1. Cs2KU2O7 (space group Cmcm): HSE06 computed energy band gap 2.84 eV
2. CdBeTe2 (space group Pna21): r2SCAN+rVV10 mean Cd Bader volume 23.5 Å3, mean Be Bader volume 3.1 Å3, mean Te Bader volume 42.3 Å3
3. TlNiAlF6 (space group P312): r2SCAN+U mean Tl Bader volume 31.9 Å3, mean Ni Bader volume 9.1 Å3, mean Al Bader volume 3.0 Å3, mean F Bader volume 14.8 Å3
4. Ti3Ni2Si3 (space group Cmcm): r2SCAN formation energy -0.81 eV atom⁻¹
5. RbTl4Np3O12 (space group Im-3m): r2SCAN magnitude of ms(Np) with SOC 0.54 Bohr magnetons
6. Rh4PdBe5 (space group P4/mmm): r2SCAN Fermi-level DOS projected onto Rh 4d orbitals (per eV per Rh atom) 0.73, Fermi-level DOS projected onto Pd 4d orbitals (per eV per Pd atom) 0.16
7. Am5Ta2O12 (space group C2/m): r2SCAN Fermi-level DOS projected onto Am 6d orbitals (per eV per Am atom) 0.043, Fermi-level DOS projected onto Am 5f orbitals (per eV per Am atom) 1.26, Fermi-level DOS projected onto Ta 5d orbitals (per eV per Ta atom) 0.13, Fermi-level DOS projected onto O 2p orbitals (per eV per O atom) 0.038
8. Ba2HgO2At2 (space group C2/m): r2SCAN shifted to the HSE06 gap with spin–orbit coupling refractive index at 589 nm in a direction 50° from the a axis 2.25, refractive index along the b axis at 589 nm 2.26, refractive index (589 nm, 16° from c) 2.36